Simulation summary

## La2NiZn7 in P-4m2
r2SCAN meta-GGA results
nearest neighbours (Ni–Zn): 2.47 Å
nearest neighbours (Zn–Zn): 2.47 Å
nearest neighbours (La–Ni): 3.21 Å

## HfZrCS in P-3m1
r2SCAN meta-GGA results
nearest neighbours (Hf–C): 2.30 Å
nearest neighbours (Zr–C): 2.31 Å
nearest neighbours (Hf–S): 2.65 Å

## tetragonal Ru$_2$MoAl in P4/mmm, no. 123
r2SCAN meta-GGA results
nearest neighbours (Ru–Al): 2.59 Å
nearest neighbours (Ru–Mo): 2.67 Å

## rhombohedral NaPaSe$_2$ in R-3m, no. 166
r²SCAN+rVV10 results
nearest neighbours (Pa–Se): 2.92 Å
nearest neighbours (Na–Se): 2.97 Å

## tetragonal Co$_4$RuGa$_5$ in P4/mmm, no. 123
r2SCAN meta-GGA results
nearest neighbours (Co–Ga): 2.47 Å
nearest neighbours (Ru–Ga): 2.56 Å

## Y6Te3Se2 in R-3m
r²SCAN+rVV10 results
nearest neighbours (Y–Se): 2.84 Å
nearest neighbours (Y–Te): 3.01 Å

## orthorhombic La$_6$CuGa$_5$ in Cmmm, no. 65
r2SCAN meta-GGA results
nearest neighbours (La–Ga): 3.21 Å
nearest neighbours (La–Cu): 3.22 Å

## cubic Ba$_4$SrSb$_3$O$_{12}$ in Im-3m, no. 229
r2SCAN meta-GGA results
nearest neighbours (Sb–O): 1.93 Å
nearest neighbours (Sr–O): 2.32 Å
nearest neighbours (Ba–O): 3.00 Å

## rhombohedral Ca$_2$Au$_{17}$ in R-3m, no. 166
r2SCAN meta-GGA results
nearest neighbours (Au–Au): 2.75 Å
nearest neighbours (Ca–Au): 3.29 Å

## monoclinic CrNpCl$_6$ in C2/m, no. 12
r²SCAN+U+rVV10 results
nearest neighbours (Cr–Cl): 2.37 Å
nearest neighbours (Np–Cl): 2.67 Å

## tetragonal Gd$_2$Zr$_2$O$_5$Se$_2$ in I4/mmm, no. 139
r2SCAN meta-GGA results
nearest neighbours (Zr–O): 1.96 Å
nearest neighbours (Gd–O): 2.52 Å
nearest neighbours (Gd–Se): 2.98 Å

## rhombohedral Rb$_3$MnSc$_3$S$_8$ in R-3m, no. 166
r²SCAN+rVV10 results
nearest neighbours (Mn–S): 2.43 Å
nearest neighbours (Sc–S): 2.57 Å
nearest neighbours (Rb–S): 3.24 Å

## tetragonal Ba$_4$Bi$_2$O in I4/mmm, no. 139
r²SCAN+rVV10 results
nearest neighbours (Ba–O): 2.64 Å
nearest neighbours (Ba–Bi): 3.55 Å

## trigonal La$_2$GdO$_3$ in P-3m1, no. 164
r2SCAN meta-GGA results
nearest neighbours (Gd–O): 2.40 Å
nearest neighbours (La–O): 2.54 Å

## monoclinic Ba$_6$InI$_5$ in C2/m, no. 12
r²SCAN+rVV10 results
nearest neighbours (Ba–In): 3.36 Å
nearest neighbours (Ba–I): 3.52 Å

## tetragonal HfZrRu$_2$ in P4/mmm, no. 123
r2SCAN meta-GGA results
nearest neighbours (Hf–Ru): 2.81 Å
nearest neighbours (Zr–Ru): 2.81 Å